CHC* on Mo(321)
functional: rev-vdW-DF2
net adsorbate charge (Bader partitioning of the electron density): -1.43 e
work function shift on adsorption at 1 adsorbate per 1.11 nm²: -0.02 eV
highest unscaled harmonic adsorbate frequency ω_max: 2928 cm-1

Si(nPr)Cl3 adsorbed on bare Ru(0001), coverage 0.99 per nm², intact
functional: r2SCAN+rVV10
remark: at best metastable, as a reacted form is lower in r2SCAN+rVV10
Bader net charge on the adsorbed molecule or its fragments: -0.05 e
adsorbate-induced work function change: -1.04 eV

Mo(NMe2)4 adsorbed on amorphous SiO2 with 4.1 F per nm², coverage 0.69 per nm², intact
functional: r2SCAN+rVV10
remark: one small patch, and a learned potential made the glass; the surface is metastable, as it has a lower form; at best metastable, as a reacted form is lower in r2SCAN+rVV10
Bader net charge on the adsorbed molecule or its fragments: 0.10 e
ΔE_vac on adsorption: -1.28 eV